Simulation summary

## a C dangling bond (backed by three Si) near the interface of SiO2 on the polar faces of 4H-SiC, 0.8 Å into the 4H-SiC from interface 2, the C face, (000-1), of 4H-SiC against SiO2, total charge 0, reaction: C-H → bare C + H on a nearby anion
DFT-HSE06 results
remark: one path at one site in one model; this method missed its lab check
E_a,fwd: 2.71 eV
E_a,rev: 0.13 eV
energy change of the reaction (products minus reactants): 2.58 eV

## Si dangling bond (backed by two Si and one O) near the interface of SiO2 on Si(001) (model 3), 0.7 Å into the Si from interface 2, total charge 0, reaction: Si-H → bare Si + H in a nearby bond
DFT-HSE06 results
remark: one path at one site in one model; this method missed its lab check
E_a,fwd: 2.95 eV
E_a,rev: 0.74 eV
energy change of the reaction (products minus reactants): 2.21 eV